DFT results

The reaction O-[C6H12BO2]* + MoO2Cl2 → O-MoOCl2(O[C6H12BO2])* at a full inhibitor layer of pinacolborane (bound by HBpin + H* → BC6H12O2* + H2; 2.8 per nm²) on a-SiO$_2$ with a surface OH coverage of 4.1 per nm² (10 Pa gas pressure, 1.45 nm² cell) was studied in transition-state theory on HSE06-D3(BJ)//r2SCAN+rVV10 (remark: not checked against measurements; an unconfirmed saddle; one patch of a glass that a learned potential made; the reference layer relaxed to a lower form; the slab has a lower form; with estimated vibrations), where its Arrhenius activation energy of the reaction from the adsorbed state at 400 °C equals 1.20 eV, its log k (base 10, k in s⁻¹) for the surface reaction from the adsorbed state at 400 °C equals 3.4, its base-10 logarithm of the reverse rate coefficient in s⁻¹ at 400 °C equals 7.0 and its log10 of the site-normalised forward rate (s⁻¹) at 400 °C, reverse step neglected equals -5.9.